{"formula": "carbon substituted on an Si site at the coincidence interface of Pnma NiSi(010) with bilayer graphene", "case": "substituting for Si 3.5 Å from the interface plane, one solute atom per 1.13 nm², matched at 4:21 surface cells, rotated by 12.6°, graphene strained by 2.4% and 1%", "xc": "r²SCAN+rVV10", "remark": "not checked against measurements; an idealized interface, with no sites tried inside the graphene; a lower, rearranged form isn't counted", "solute segregation energy, referenced to a substitutional site in bulk NiSi (negative values favour segregation) [eV]": -1.07}
{"formula": "monoclinic Ga₂O₃", "case": "chlorine–beryllium complex (ClO–BeGa), +2 charge state, on the oxygen site coordinated by 3 Ga at 1.84 to 1.94 Å and the gallium site coordinated by 4 O at 1.84 to 1.87 Å", "xc": "r2SCAN meta-GGA", "remark": "the ground state's spin is unsure", "net atomic charge from Bader analysis for one O atom 3.0 Å from the center of the defect [e]": -1.28, "net atomic charge from Bader analysis for one Ga atom 3.2 Å from the center of the defect [e]": 1.96, "net atomic charge from Bader analysis for one O atom 3.3 Å from the center of the defect [e]": -1.29, "net atomic charge from Bader analysis for one Ga atom 3.4 Å from the center of the defect [e]": 1.94, "net atomic charge from Bader analysis for one O atom 3.8 Å from the center of the defect [e]": -1.30, "net atomic charge from Bader analysis for one O atom 3.9 Å from the center of the defect [e]": -1.30}
{"formula": "bixbyite In₂O₃", "sg": "Ia3̄, #206", "case": "nitrogen–gallium complex (NO–GaIn), charge +1, on the In site with 6 O at 2.13 to 2.23 Å, atom: N with 1 O at 1.56 Å, 1 Ga at 1.92 Å and 2 In at 2.36 to 2.38 Å, part of the defect", "xc": "r²SCAN ΔSCF", "remark": "such values missed their lab check", "N 1s core-level binding energy shift relative to substitutional N on the O site in charge state -1 [eV]": 3.04, "N 1s BE shift due to initial-state effects, relative to the N-on-O defect at q = -1 [eV]": 2.74, "final-state component of the N 1s CLS (vs. N_O with q = -1) [eV]": 0.30}
{"formula": "ordered Hf₀.₅Zr₀.₅O₂", "sg": "Pc, #7", "case": "rhodium replacing hafnium (RhHf), total spin moment of 1 μB in the -4 charge state and 0 μB in the -5 charge state, with a metastable structure in the -5 charge state", "xc": "HSE06 hybrid DFT", "remark": "it has rearranged away from the named sites; one charge is never the lowest (negative U); the host also self-traps holes; such energies were too low in their lab check", "vertical luminescence energy for valence-band hole capture, initial defect charge -5 [eV]": 3.95}
{"formula": "antimony substituted on an Si site at the coincidence interface of tetragonal MoSi₂(110) with TiN(001)", "case": "area per solute 1.06 nm², supercell with 6:12 surface cells, rotation angle 1.7°, in-plane strains in TiN of 2.7% and -3.8%", "xc": "r2SCAN meta-GGA", "remark": "this method missed its lab check; an idealized interface, with no sites tried inside the TiN", "free-surface minus interface segregation energy per solute atom (Rice-Wang, negative = embrittling), with the solute on the TiN fracture surface [eV]": 0.11, "ΔW_sep (solute on the TiN fracture surface) [J m-2]": 0.02}
{"formula": "amorphous ternary oxide containing indium and zinc in a mole ratio of 1 to 5", "case": "Zn atom (bonded to 4 O; 3.76 Å from the defect) at an O vacancy holding two H (charge 0; as two H on metals; the missing O was bonded to 2 In and 2 Zn; nearest metals Zn at 2.1 Å, Zn at 2.1 Å, In at 2.2 Å, In at 2.8 Å and Zn at 3.2 Å)", "xc": "r2SCAN meta-GGA", "remark": "such values missed their lab check; a learned potential made the glass", "⁶⁷Zn quadrupole coupling constant (C_Q) [MHz]": 25.0, "quadrupole asymmetry parameter η": 0.16}
{"formula": "α-Al2O3", "sg": "R-3c", "case": "Zr on Al's site next to interstitial H, charge +1, spin 1/2, about C1 symmetry, nucleus: O with 1 H at 1.59 Å and 4 Al at 1.90 to 2.04 Å, 1.59 Å from the atom with the most spin", "xc": "r²SCAN on HSE06 geometries", "remark": "this charge is never the stable one; in a test radical the isotropic part was over 25% off the all-electron value", "a_iso(¹⁷O) [MHz]": -97.1, "anisotropic ¹⁷O hyperfine coupling constant b (A∥ = a + 2b) [MHz]": -27.7}
{"formula": "amorphous ternary oxide containing gallium and zinc in a mole ratio of 1 to 2", "case": "Zn atom (bonded to 4 O; to 5 O without the defect; 3.64 Å from the defect) at interstitial H (charge +1; as a hydroxyl; nearest metals Zn at 2.2 Å, Ga at 2.5 Å, Zn at 2.5 Å, Zn at 2.9 Å and Ga at 3.0 Å)", "xc": "HSE06 on r²SCAN geometries", "remark": "such values missed their lab check; a learned potential made the glass", "⁶⁷Zn quadrupole coupling constant (C_Q) [MHz]": -21.9}
{"formula": "aqueous Zn–Se oxidation reaction between H₂O₂ and the Zn(OH)(H₂O)₂–SeH molecular cluster model of ZnSe", "case": "1 M etchant, +3 explicit H2O, multi-step oxidation", "xc": "LC-ωPBE-D3(BJ)/SMD//B3LYP-D4", "remark": "this method missed its lab check; includes the metal's uptake of water; the metal may hold too few waters", "free energy of the pre-reaction complex with respect to the isolated reactants at 25 °C [kJ/mol]": -3.4, "ΔG‡(TS1) vs. separated reactants (Zn–O formation, 25 °C) [kJ/mol]": 36.4, "relative free energy of the pre-cleavage intermediate carrying a new non-aqua ligand on the metal (25 °C, sum of isolated reactants set to zero) [kJ/mol]": -2.8, "relative Gibbs energy of TS2 at 25 °C (forming Se–O, breaking Zn–Se and O–O, transferring H, separated reactants = 0) [kJ/mol]": 139.0, "G(product complex) − G(separated reactants) at 25 °C [kJ/mol]": -161.4}
{"formula": "amorphous ternary oxide containing gallium and zinc in a mole ratio of 1 to 5", "case": "Zn atom (bonded to 3 O at 1.87 to 1.89 Å), quenched structure 4, no defects", "xc": "LAK on r²SCAN geometries", "remark": "such values missed their lab check; a learned potential made the glass", "⁶⁷Zn quadrupole coupling constant (C_Q) [MHz]": 59.5}
{"formula": "gas-phase dissociation Sb(tBu)Cl2 → Sb(tBu)Cl + Cl", "xc": "ωB97M-V//ωB97X-D3(BJ)", "remark": "not checked against measurements", "bond dissociation energy at 0 K [eV]": 3.49}
{"formula": "AlSc", "sg": "Pm3̄m, #221", "case": "vacancy-mediated migration of yttrium, Sc-site substitutional–vacancy pair, vacancy also on the Sc site", "xc": "r2SCAN meta-GGA", "Bader charge of Y in the lowest-energy configuration [e]": 1.26, "magnetic moment of Y in the lowest-energy state [μB]": 0, "defect relaxation volume in the ground state [Å³]": -2.7, "shortest Y–Al interatomic distance in the most stable configuration [angstrom]": 2.99, "shortest Y–Sc interatomic distance in the most stable configuration [angstrom]": 3.33}
{"formula": "rock salt AlN with Li on 4.17% of the cation sites and Hf on 8.33% of the cation sites", "case": "stress-free, one quasi-random Al42Hf4Li2N48 cell", "xc": "r²SCAN+rVV10", "remark": "not checked against measurements", "lattice parameter a [angstrom]": 4.105}
{"formula": "gas-phase dissociative ionization e⁻ + SeH(NMe2) → SeH + NMe2⁺ (rearranged) + 2 e⁻", "xc": "CCSD(T)//ωB97X-D3(BJ)", "remark": "not checked against measurements", "thermodynamic energy threshold E_thr at 0 K [eV]": 7.79}
{"formula": "abstraction reaction GeH₄ + Br → GeH₃ + HBr in the gas phase", "xc": "ωB97X-D3(BJ)", "r(Br–H) for the bond formed in the second product [angstrom]": 1.42, "Mayer bond order of the second product's new bromine–hydrogen bond": 0.99, "Hirshfeld atomic charge of Br in the second reaction product [e]": -0.10}
{"formula": "the reaction IrCl(CO)3* → Ir(CO)3* + Cl* on Ir(111) precovered with 5.8 CO per nm²", "case": "1.03 nm² cell", "xc": "rev-vdW-DF2", "remark": "the layer rearranges into a higher form than its reference, and a lower one may exist", "breaking Ir-Cl bond distance at the TS [angstrom]": 3.02, "magnitude of the imaginary frequency at the transition state in the rigid-slab approximation [cm^-1]": 30, "net QTAIM charge on the adsorbate in the transition state [e]": -0.26, "zero-point vibrational energy correction to the forward reaction barrier [eV]": 0.01}